formula; symmetry; method; result
Ti₂Au₆In; C2/m; r²SCAN; "In quadrupolar coupling constant CQ (absolute value) 36.8 MHz; highest pure quadrupole resonance frequency of indium 6.13 MHz"
CsRb₂K₂ReO₆; C2/m; r²SCAN; "Rb quadrupolar coupling constant CQ (absolute value) 36.7 MHz; highest pure quadrupole resonance frequency of rubidium 18.5 MHz; main component Vzz of the EFG tensor at K 4.16 ×10²¹ V/m²; EFG asymmetry parameter η at the K site 0.17; K quadrupolar coupling constant CQ (absolute value) 6.07 MHz; highest pure quadrupole resonance frequency of potassium 3.05 MHz"
Li₅Ni₃N₃; P-62m; r²SCAN; "N quadrupolar coupling constant CQ (absolute value) 2.03 MHz; highest pure quadrupole resonance frequency of nitrogen 1.69 MHz"
SrPd₃Be₂; P6/mmm; r²SCAN; "Pd quadrupolar coupling constant CQ (absolute value) 197 MHz; highest pure quadrupole resonance frequency of palladium 58.7 MHz; main component Vzz of the EFG tensor at Be -0.34 ×10²¹ V/m²; EFG asymmetry parameter η at the Be site 0.00; Be quadrupolar coupling constant CQ (absolute value) 0.436 MHz; highest pure quadrupole resonance frequency of beryllium 0.218 MHz"
LaMn₂C₂; I4/mmm; r²SCAN; "Mn quadrupolar coupling constant CQ (absolute value) 39.9 MHz; highest pure quadrupole resonance frequency of manganese 12.0 MHz; main component Vzz of the EFG tensor at C 0.74 ×10²¹ V/m²; EFG asymmetry parameter η at the C site 0.00"
ScHfFeRh; P4mm; r²SCAN; "Hf quadrupolar coupling constant CQ (absolute value) 35.7 MHz; highest pure quadrupole resonance frequency of hafnium 7.09 MHz; main component Vzz of the EFG tensor at Fe 1.20 ×10²¹ V/m²; EFG asymmetry parameter η at the Fe site 0.10; main component Vzz of the EFG tensor at Rh -1.61 ×10²¹ V/m²; EFG asymmetry parameter η at the Rh site 0.88"
LiTlRuBr6; P312; r²SCAN+rVV10; "Br quadrupolar coupling constant CQ (absolute value) 274 MHz; highest pure quadrupole resonance frequency of bromine 140 MHz"
RbCu₂TaS₄; Ama2; r²SCAN; "Ta quadrupolar coupling constant CQ (absolute value) 808 MHz; highest pure quadrupole resonance frequency of tantalum 173 MHz"
MoOF; P3m1; r²SCAN+U+rVV10; "O quadrupolar coupling constant CQ (absolute value) 3.91 MHz; highest pure quadrupole resonance frequency of oxygen 1.17 MHz; main component Vzz of the EFG tensor at F -3.28 ×10²¹ V/m²; EFG asymmetry parameter η at the F site 0.00"
BaPd₂Ag₃; P6/mmm; r²SCAN; "Pd quadrupolar coupling constant CQ (absolute value) 106 MHz; highest pure quadrupole resonance frequency of palladium 31.8 MHz; main component Vzz of the EFG tensor at Ag 11.9 ×10²¹ V/m²; EFG asymmetry parameter η at the Ag site 0.61"
GeS; Imm2; r²SCAN+rVV10; "S quadrupolar coupling constant CQ (absolute value) 11.0 MHz; highest pure quadrupole resonance frequency of sulfur 5.52 MHz"
La₄CuIn; C2/c; r²SCAN; "In quadrupolar coupling constant CQ (absolute value) 94.0 MHz; highest pure quadrupole resonance frequency of indium 15.3 MHz"
CeMnON; Pmc2₁; r²SCAN; "O quadrupolar coupling constant CQ (absolute value) 2.34 MHz; highest pure quadrupole resonance frequency of oxygen 0.672 MHz; main component Vzz of the EFG tensor at N 1.06 ×10²¹ V/m²; EFG asymmetry parameter η at the N site 0.52; N quadrupolar coupling constant CQ (absolute value) 0.525 MHz; highest pure quadrupole resonance frequency of nitrogen 0.462 MHz"
Ba₃ZnSb₂O₉; P-3m1; r²SCAN; "Sb quadrupolar coupling constant CQ (absolute value) 67.7 MHz; highest pure quadrupole resonance frequency of antimony 20.3 MHz"
TiAuZnAl; Pmmm; r²SCAN; "Zn quadrupolar coupling constant CQ (absolute value) 10.1 MHz; highest pure quadrupole resonance frequency of zinc 2.80 MHz; main component Vzz of the EFG tensor at Al 2.21 ×10²¹ V/m²; EFG asymmetry parameter η at the Al site 0.27; Al quadrupolar coupling constant CQ (absolute value) 7.85 MHz; highest pure quadrupole resonance frequency of aluminum 2.32 MHz"
LaIrZn₂Al; Imm2; r²SCAN; "Al quadrupolar coupling constant CQ (absolute value) 8.03 MHz; highest pure quadrupole resonance frequency of aluminum 2.40 MHz"
MgGaVO₄; P4₁; r²SCAN+U; "Ga quadrupolar coupling constant CQ (absolute value) 9.13 MHz; highest pure quadrupole resonance frequency of gallium 5.17 MHz; main component Vzz of the EFG tensor at V -8.36 ×10²¹ V/m²; EFG asymmetry parameter η at the V site 0.12; V quadrupolar coupling constant CQ (absolute value) 10.5 MHz; highest pure quadrupole resonance frequency of vanadium 2.25 MHz"
LaCuTeS; P21/c; r²SCAN; "S quadrupolar coupling constant CQ (absolute value) 6.08 MHz; highest pure quadrupole resonance frequency of sulfur 3.17 MHz"
AlTa(PO4)2(SO4); Cc; r²SCAN; "Ta quadrupolar coupling constant CQ (absolute value) 1415 MHz; highest pure quadrupole resonance frequency of tantalum 294 MHz; main component Vzz of the EFG tensor at S -2.90 ×10²¹ V/m²; EFG asymmetry parameter η at the S site 0.28; S quadrupolar coupling constant CQ (absolute value) 4.86 MHz; highest pure quadrupole resonance frequency of sulfur 2.46 MHz"
MoZnAl2; I4/mmm; r²SCAN; "Zn quadrupolar coupling constant CQ (absolute value) 22.3 MHz; highest pure quadrupole resonance frequency of zinc 6.70 MHz; main component Vzz of the EFG tensor at Al -1.33 ×10²¹ V/m²; EFG asymmetry parameter η at the Al site 0.00; Al quadrupolar coupling constant CQ (absolute value) 4.70 MHz; highest pure quadrupole resonance frequency of aluminum 1.41 MHz"
RbSmO₂; R-3m; r²SCAN; "O quadrupolar coupling constant CQ (absolute value) 0.270 MHz; highest pure quadrupole resonance frequency of oxygen 0.081 MHz"
LaMgNiAl; Amm2; r²SCAN; "Al quadrupolar coupling constant CQ (absolute value) 4.22 MHz; highest pure quadrupole resonance frequency of aluminum 1.21 MHz"
HfNiCuAl; P6₃mc; r²SCAN; "Ni quadrupolar coupling constant CQ (absolute value) 0.993 MHz; highest pure quadrupole resonance frequency of nickel 0.497 MHz; main component Vzz of the EFG tensor at Cu -0.91 ×10²¹ V/m²; EFG asymmetry parameter η at the Cu site 0.00; Cu quadrupolar coupling constant CQ (absolute value) 4.83 MHz; highest pure quadrupole resonance frequency of copper 2.41 MHz"
Ba₂ThO₄; Pbam; r²SCAN; "Th quadrupolar coupling constant CQ (absolute value) 3943 MHz; highest pure quadrupole resonance frequency of thorium 1182 MHz"